crystal	symmetry	case	method	remark	result
Ga$_{5}$Al$_{3}$TeSe$_{7}$	P3m1, trigonal	-	PET-OMat-S+D3(BJ) (machine-learned potential)	-	shear modulus (Hill average) 15.76 GPa; Young's modulus (Hill average) 40.15 GPa; elastic constant C11 86.66 GPa; elastic constant C12 25.08 GPa; elastic constant C13 11.10 GPa; elastic constant C33 32.93 GPa
ScInB$_{2}$O$_{6}$	R$\bar{3}$, rhombohedral	-	HSE06 hybrid DFT	-	theoretical smallest direct gap 6.301 eV; hole mass (harmonic mean over directions) 1.495 m_e
CaAl2As2	R-3m	-	HSE06 hybrid DFT	-	theoretical smallest direct gap 1.630 eV
Mn$_{2}$IrRh$_{2}$PtAl$_{2}$	P$\bar{4}$m2, tetragonal	-	r2SCAN meta-GGA	-	volume 13.8 Å³ per atom
Cu$_{2}$CdSiSeS$_{3}$	P1, triclinic	-	DFT (PBEsol)	-	theoretical smallest direct gap 1.015 eV
Hf3IrPdIn3	P-6	-	SevenNet-l3i5 (machine-learned potential)	-	elastic constant C44 29.66 GPa; Poisson's ratio (Hill average) 0.381; longitudinal speed of sound in a polycrystal 3.574 km/s; transverse speed of sound in a polycrystal 1.568 km/s; elastic Debye temperature 192.7 K
Au2CuSn4	C2/m	at 1 GPa	r2SCAN meta-GGA	-	density of states within about 0.2 eV of the Fermi level 0.320 states/eV per atom
LaLu$_{2}$O$_{4}$	Cmcm, orthorhombic	-	LDA (VWN)	-	density of states within about 0.4 eV of the Fermi level 0.264 states/eV per atom
Co$_{5}$Au	Cmmm, orthorhombic	-	DFT (PBEsol)	-	volume 11.5 Å³ per atom
La$_{2}$Pt$_{3}$Hg$_{3}$	Amm2, orthorhombic	-	DFT-LDA	-	volume 21.6 Å³ per atom
MnAl$_{2}$Pb	P6$_{3}$/mmc, hexagonal	-	MACE-MPA-0 (machine-learned potential)	-	formation energy 0.22 eV per atom
Y4As3Bi	Cmmm	on the lattice of Y4Sb3Bi	DFT (PBEsol)	-	density of states within about 0.2 eV of the Fermi level 0.125 states/eV per atom
Ti$_{2}$Ta$_{3}$V$_{3}$	Immm, orthorhombic	pressure: 20 GPa	N12	-	theoretical band gap 0.00 eV
Rb$_{3}$TaTe$_{4}$	I$\bar{4}$3m, cubic	-	r2SCAN meta-GGA	-	volume 43.7 Å³ per atom
Ta$_{2}$VS$_{2}$Se$_{4}$	P3m1, trigonal	-	DFT (PBEsol)	-	net magnetic moment 0.08 μB per atom
Pb$_{2}$CdS$_{3}$	I4/mmm, tetragonal	under biaxial strain of +1.5% in the (110) plane, other dimensions fixed	SevenNet-0 (machine-learned potential)	-	energy relative to the unstrained cell 3.187 meV/atom; mean in-plane stress, positive in tension 1.232 GPa
Al4NAs2Sb	R3m	-	HSE06 hybrid DFT	doubtful: it includes the strain energy of another functional's geometry	formation energy -0.35 eV per atom
Y$_{6}$AgIn$_{5}$	Cmmm, orthorhombic	-	PET-MAD-S 1.6 (machine-learned potential)	without LO-TO splitting	highest zone-center phonon frequency 171 cm⁻¹
Ba6MgAu	I4/mmm	-	HSE06 hybrid DFT	-	density of states within about 0.2 eV of the Fermi level 1.116 states/eV per atom; shear modulus (Hill average) 7.98 GPa; Young's modulus (Hill average) 19.54 GPa; elastic constant C11 20.73 GPa; elastic constant C12 9.43 GPa; elastic constant C13 6.75 GPa
MnNb2S4Se2	P3m1	spins ferromagnetic	r²SCAN+rVV10	-	net magnetic moment 0.31 μB per atom
Hf$_{2}$SnGeO$_{8}$	Cmmm, orthorhombic	in the Hf$_{2}$TiGeO$_{8}$ lattice	evGW0@PBEsol	-	theoretical smallest direct gap 4.278 eV
Ba$_{2}$CoAuN$_{2}$	Pmmm, orthorhombic	in the Ba$_{2}$CoCuN$_{2}$ lattice	DFT (PBEsol)	-	net magnetic moment 0.00 μB per atom
BaNb$_{3}$O$_{8}$	P2$_{1}$/m, monoclinic	in the BaV$_{3}$O$_{8}$ lattice	BEEF-vdW	-	density of states within about 0.4 eV of the Fermi level 0.284 states/eV per atom
Cd4AsSe2I	Ama2	-	DFT-LDA	doubtful: it includes the strain energy of another functional's geometry	formation energy -0.39 eV per atom